First-principles data

We ran PBEsol0 on Ga₂AlSb₃ (P31m, trigonal) and found that its calculated widest gap near the Fermi level is 1.504 eV and its calculated gap between filled and empty levels is 1.504 eV.

When Hf₂MoWS₄Te₄ (Cm, monoclinic) is calculated with rev-vdW-DF2, the density of states within about 0.4 eV of the Fermi level is 0.431 states/eV per atom and the energy of mixing from HfMoS2Te2 and HfWS2Te2 in the P3m1 structure is -1.755 meV/atom.

We ran HISS on Ba3Ga2Ge2 (Immm) and found that its density of states within about 0.4 eV of the Fermi level is 0.270 states/eV per atom.

We ran HISS+SOC on a thin (110)-oriented layer of TiTaMoIr (~9 Å thick, outermost Ir replaced by Rh) and found that its density of states within about 0.2 eV of the Fermi level is 0.462 states/eV per atom.

We ran SevenNet-l3i5 (machine-learned potential) on the point defect Rh_In (site 1 of 2) in bixbyite In₂O₃ (1 out of 16) and found that its substitution energy is 2.55 eV.

When CsRbLi₂Cd₂Te₄ (C222, orthorhombic) is calculated with MS-PBEl, the mean electron effective mass is 0.20 m_e.

When the neutral point defect Bᵢ in Co₆NiSi₇ (C2/m, monoclinic) (supercell size: 28 atoms, reference: pure elements) is calculated with DFT (PBEsol) (remark: doubtful: the cells may differ in a second way, such as a distortion that only some of them made, so their differences needn't come from the stated change), the formation energy is 1.63 eV.

When Ni₃Sn₄(0001) (R3̄m, rhombohedral) (slab thickness = 8.7 Å) is calculated with BEEF-vdW (remark: doubtful: it includes the strain energy of another functional's geometry), the surface energy is 0.71 J/m2.

When the (010) surface of Mg2Pt3Al (Cmmm) (18.5 Å film) is calculated with DFT-LDA, the work function is 4.55 eV.

We ran PET-OMat-S (machine-learned potential) on Fe₂CoPtB₂ (Fmm2, orthorhombic) (remark: without LO-TO splitting) and found that its highest zone-center phonon frequency is 501 cm-1.

When Ag₈As(100) (I4/mmm, tetragonal) (slab thickness = 4.3 Å) is calculated with DFT-LDA (remark: doubtful: it includes the strain energy of another functional's geometry), the surface energy is 1.47 J/m2.

We ran optPBE-vdW on ordered CoIn₀.₂Al₀.₈(101) (P4/mmm, tetragonal) (slab thickness = 11.1 Å) (remark: doubtful: it includes the strain energy of another functional's geometry) and found that its surface energy is 2.35 J/m2.